DFT results

[r²SCAN] initially bare Mo(110), then modified (added S: 14.3 per nm²), recoil ejection of S from the surface, kick along the outward normal to the S atom, which has 1 S-Mo bond to the surface and is outermost, 0.84 nm² cell at 0 K: length of the S-Mo bond anchoring it to the surface prior to recoil = 2.13 Å, pre-kick Bader charge of the kicked S = -0.46 e, pre-recoil average Bader net charge of the molybdenum atoms bonded to it = 1.23 e